elementary step Ru(acac)3* → Ru(CH₃C(O)CHC(CH₂)O)(acac)2* + H* on Ru(10-15) with 5.9 Si nm⁻² preadsorbed, 1.69 nm² cell, acac: acetylacetonate by optB88-vdW//rev-vdW-DF2 (remark: the same calculation in rev-vdW-DF2 missed its lab check on clean surfaces' barriers) → barrier height from the adsorbed reactant to the transition state 0.38 eV, apparent activation energy relative to the gas-phase reactant -1.62 eV
fragmentation of surface-bound SiF₂CH₃ into CH₃ and SiF₂ adsorbates on NiSi(010) (Ni and Si in the terminating layer, unit cell edges b < a < c) by r²SCAN+rVV10//rev-vdW-DF2 (remark: the same calculation in rev-vdW-DF2 missed its lab check) → barrier height from the adsorbed reactant to the transition state 0.87 eV
reaction AlH(Cp)* → AlH* + (Cp)* on Al-terminated D023-ZrAl3(110) by rev-vdW-DF2 (remark: this method missed its lab check) → barrier height from the adsorbed reactant to the transition state 0.46 eV
cyclo[CH(SiH₂)CHCHCHCH]* + * → cyclo[CH(SiH)CHCHCHCH]* + H* on Si/Ti-terminated TiSi₂(131) in the C54 structure, Miller indices referred to axes with a < b < c by optB88-vdW//rev-vdW-DF2 (remark: the same calculation in rev-vdW-DF2 missed its lab check; an adsorbate has partly split) → barrier height from the adsorbed reactant to the transition state 0.46 eV
the reaction CH3CH2OH* → CH3CH2O* + H* on Mo(110) precovered with 8.9 Cl per nm², 1.12 nm² cell by r²SCAN+rVV10//rev-vdW-DF2 (remark: the same calculation in rev-vdW-DF2 missed its lab check on clean surfaces' barriers) → barrier height from the adsorbed reactant to the transition state 0.65 eV, apparent activation energy relative to the gas-phase reactant 0.33 eV
the reaction cyclo[CH(SiI3)CHCHCHCH]* → (Cp)* + SiI3* on Si-terminated Mo5Si3(110) by optB88-vdW//rev-vdW-DF2 (remark: the same calculation in rev-vdW-DF2 missed its lab check; the barrier may be far too high, as the path may not begin at the reactant's lowest pose; DFT didn't follow the whole path) → barrier height from the adsorbed reactant to the transition state 0.79 eV, apparent activation energy relative to the gas-phase reactant -1.11 eV
H₂O* → OH* + H* on Ir(211) at a MeCp precoverage of 1.6 nm⁻², cell cross-section 1.82 nm^2 by rev-vdW-DF2 (remark: this method missed its lab check on clean surfaces' barriers) → barrier height from the adsorbed reactant to the transition state 0.55 eV, E_TS − E(separately adsorbed products) 1.30 eV
elementary step SiH₂Cl₂* → SiH₂Cl* + Cl* on the Cl-precovered (9.0 per nm²) Si-terminated CoSi₂(111) surface, cell cross-section 1.12 nm^2 by optB88-vdW//rev-vdW-DF2 (remark: the same calculation in rev-vdW-DF2 missed its lab check on clean surfaces' barriers; the surface itself rearranges; the barrier may be too high, as the path starts above the reactants' lowest state; may include a further rebuilding of the surface) → barrier height from the adsorbed reactant to the transition state 3.63 eV
surface decomposition of Al(C₂H₅)Cl* to Al(C₂H₅)* + Cl* on the Al termination of Ni₂Al₃(10-11) by rev-vdW-DF2 (remark: this method missed its lab check) → barrier height from the adsorbed reactant to the transition state 0.03 eV
CHCOH(ads) → CHCO(ads) + H(ads) on the Rh(100) surface by optB88-vdW//rev-vdW-DF2 (remark: the same calculation in rev-vdW-DF2 missed its lab check) → barrier height from the adsorbed reactant to the transition state 1.09 eV, apparent activation energy relative to the gas-phase reactant -2.79 eV
Al(CH₃)₂Cl(ads) → Al(CH₃)₂(ads) + Cl(ads) over Cl-precovered (5.9 per nm²) Al/Rh-terminated RhAl(110), cell cross-section 1.01 nm^2 by optB88-vdW//rev-vdW-DF2 (remark: the same calculation in rev-vdW-DF2 missed its lab check on clean surfaces' barriers; the layer rearranges into a higher form than its reference, and a lower one may exist; an adsorbed state may be short-lived; only an estimate, as no saddle converged) → barrier height from the adsorbed reactant to the transition state 0.66 eV
dissociation of MoI₄* into MoI₃* and I* on the Si-terminated Mo₃Si(110) surface precovered with 8.9 Si atoms/nm², cell cross-section 1.35 nm^2 by optB88-vdW//rev-vdW-DF2 (remark: the same calculation in rev-vdW-DF2 missed its lab check on clean surfaces' barriers) → barrier height from the adsorbed reactant to the transition state 0.10 eV, apparent activation energy relative to the gas-phase reactant -2.60 eV, transition-state destabilization relative to the clean surface, both energies referenced to the gas (positive = less stable) 1.07 eV
reaction AlH3(N(CH3)3)* → AlH2(N(CH3)3)* + H* on Al-terminated θ-CuAl2(001) precovered with 0.5 iPr-amd per nm², 1.83 nm² cell, iPr-amd: N,N'-diisopropylacetamidinate by r²SCAN+rVV10//rev-vdW-DF2 (remark: the same calculation in rev-vdW-DF2 missed its lab check on clean surfaces' barriers) → barrier height from the adsorbed reactant to the transition state 0.70 eV, apparent activation energy relative to the gas-phase reactant -1.16 eV
CCHCHO(ads) → CCHCO(ads) + H(ads) on the Pt(111) surface by rev-vdW-DF2 (remark: this method missed its lab check) → barrier height from the adsorbed reactant to the transition state 0.56 eV
reaction Ru(CH3C(O)CHC(CH2)O)(acac)2* → Ru(acac)2* + CH3C(O)CHC(CH2)O* on Al/Ru-terminated RuAl(110), acac: acetylacetonate by optB88-vdW//rev-vdW-DF2 (remark: the same calculation in rev-vdW-DF2 missed its lab check; a much lower path may exist; the saddle is mainly another motion than the bond's breaking) → barrier height from the adsorbed reactant to the transition state 1.28 eV
elementary step Al(CH₃)₂Cl* → Al(CH₃)₂* + Cl* on the Al termination of Al₃Ti(110) at 15.0 nm⁻² F precoverage, cell cross-section 1.4 nm^2 by rev-vdW-DF2 (remark: this method missed its lab check on clean surfaces' barriers; the surface itself rearranges; the layer rearranges into a higher form than its reference, and a lower one may exist; the layer has a lower arrangement that the search missed; may include a further rebuilding of the surface; only an estimate, as no saddle converged) → barrier height from the adsorbed reactant to the transition state 0.02 eV